DFT results

## Sr2PdAuAs2 [P-6m2]
r2SCAN results
EFG V_zz (Au): 39.3 ×10²¹ V/m²
EFG asymmetry parameter η at the Au site: 0.00

## tetragonal Li4O5Os [I4/m]
r2SCAN results
magnitude of e²qQ/h at the Os site: 284 MHz
highest Os NQR frequency: 142 MHz

## AlGaN (Al content 12.5%)/InAlN (In content 25%) interface (substrate: GaN(0001))
HSE06 with spin–orbit coupling results
remark: the electron barrier from the first layer into the second missed its lab check
conduction band discontinuity ΔE_c (positive if higher in In0.25Al0.75N): -0.111 eV

## orthorhombic AuSc [Cmcm]
r2SCAN results
magnitude of e²qQ/h at the Au site: 348 MHz
highest Au NQR frequency: 174 MHz

## Zn(0001) in contact with α-silicon nitride-structured Si3N4(10−10)
r2SCAN+rVV10 with HSE06 band edges results
Φ_Bn: 3.80 eV

## tetragonal FeIr2Ta [P4/mmm]
r2SCAN results
EFG V_zz (Ir): 14.1 ×10²¹ V/m²
EFG asymmetry parameter η at the Ir site: 0.29
magnitude of e²qQ/h at the Ir site: 278 MHz
highest Ir NQR frequency: 141 MHz

## witherite (barium carbonate) [Pnma], Na on the Ba site (Na_Ba), defect formation energy minimized over growth conditions
r2SCAN with HSE06 band edges results
remark: further charges may be stable
formation energy with the Fermi level at midgap: -0.25 eV

## orthorhombic LiSe3TlU [Cmcm]
r2SCAN+rVV10 shifted to the HSE06 gap results
direct-transition absorption onset at α = 10 × 10⁴ cm⁻¹: 3.30 eV

## monoclinic IrLi2Na2O4 [C2/m]
r2SCAN shifted to the HSE06 gap results
real refractive index (589 nm): 1.55

## orthorhombic NNd3S3 [Pnma]
r2SCAN results
polaronic hole mass: 1.7 m₀

## monoclinic O4Sr2V [C2/m]
r2SCAN+U results
formation energy: -3.0 eV per atom

## trigonal Bi2O6Sr [P-31m], W on the Bi site (W_Bi), in equilibrium with the competing phases the host would decompose into
r2SCAN with HSE06 band edges results
ΔE_f(q = +1) with the Fermi energy at the VBM: -1.03 eV

## monoclinic GaLa2N3 [C2/c], N antisite on the Ga site (N_Ga), in equilibrium with the competing phases the host would decompose into
r2SCAN with HSE06 band edges results
remark: further charges may be stable
ΔE_f(q = +3) with the Fermi energy at the VBM: 1.94 eV
ΔE_f(q = -1) with the Fermi energy at the VBM: 6.17 eV
ΔE_f(q = -2) with the Fermi energy at the VBM: 7.42 eV

## orthorhombic O3SrZn2 [Immm], Co on the Zn site (Co_Zn)
r2SCAN with HSE06 band edges results
remark: further charges may be stable
classical barrier for nonradiative hole capture in charge state 0: 0.13 eV

## orthorhombic AlCoMnSi [Pmmm]
r2SCAN with spin–orbit coupling results
μ_orb of Mn (spins ∥ a): 0.023 μB
μ_orb of Co (spins ∥ a): 0.021 μB
μ_orb of Al (spins ∥ a): 0.000 μB
orbital moment μ_L of Mn for spins parallel to the c axis: 0.019 μB
orbital moment μ_L of Co for spins parallel to the c axis: 0.024 μB
orbital moment μ_L of Al for spins parallel to the c axis: 0.002 μB

## NaHgIn [P-6m2]
r2SCAN results
EFG V_zz (Hg): 34.3 ×10²¹ V/m²
EFG asymmetry parameter η at the Hg site: 0.00

## triclinic C12H16AuNS [P-1]
r2SCAN+rVV10 results
EFG asymmetry parameter η at the N site: 0.10
highest N NQR frequency: 0.282 MHz
EFG V_zz (Au): -76.9 ×10²¹ V/m²
EFG asymmetry parameter η at the Au site: 0.19

## orthorhombic lanthanum orthotantalate (LaTaO4) [Cmc21], Ta antisite on the La site (Ta_La)
HSE06 results
remark: The perfect crystal gains by a distortion that a defect or a carrier set off in another calculation, so it is probably unstable at 0 K, and these numbers are for the undistorted form
trap level E_t − E_v (2+/+): 4.51 eV
trap depth E_c − E_t (2+/+): 0.45 eV
trap level E_t − E_v (+/−): 4.62 eV
trap depth E_c − E_t (+/−): 0.35 eV

## Cs3AuGe4 [Pmmn]
HSE06 with spin–orbit coupling results
S_undoped(600 K): 101 μV/K

## triclinic Al2SSe3Zn [P1]
r2SCAN results
root mean square displacement (RMSD) of Zn along the crystallographic a axis at 298 K: 0.109 angstrom
root mean square displacement (RMSD) of Zn along the crystallographic b axis at 298 K: 0.108 angstrom
root-mean-square displacement of zinc along the c axis at 298 K: 0.112 angstrom
root mean square displacement (RMSD) of Al along the crystallographic a axis at 298 K: 0.098 angstrom
root mean square displacement (RMSD) of Al along the crystallographic b axis at 298 K: 0.098 angstrom
root-mean-square displacement of aluminum along the c axis at 298 K: 0.095 angstrom

## rhombohedral lanthanum aluminium oxide [R-3c], Sr on the La site neighboring Sr on the La site (Sr_La–Sr_La)
PBE0 results
remark: the host may rearrange around Sr_La–Sr_La(+2); the host may rearrange around Sr_La–Sr_La(+1)
trap level E_t − E_v (2+/+): 0.37 eV

## tetragonal Au2BaIn2 [I4/mmm], 197Au Mössbauer effect
r2SCAN results
QS(Au): -0.94 mm/s
EFG V_zz (Au): -8.89 ×10²¹ V/m²
EFG asymmetry parameter η at the Au site: 0.00

## trigonal Fe4MnZn [P-3m1]
r2SCAN with spin–orbit coupling results
orbital moment μ_L of Mn for spins parallel to the c axis: 0.002 μB
orbital moment μ_L of Zn for spins parallel to the c axis: -0.002 μB
μ_orb of Mn (spins ∥ a): 0.003 μB
μ_orb of Zn (spins ∥ a): -0.003 μB

## cubic Rb3AuO(100) covered by orthorhombic SrBi2Ta2O9(100)
r2SCAN+rVV10 with HSE06 band edges results
valence band discontinuity ΔE_v (positive if higher in SrBi2Ta2O9): -1.03 eV
conduction band discontinuity ΔE_c (positive if higher in SrBi2Ta2O9): 1.76 eV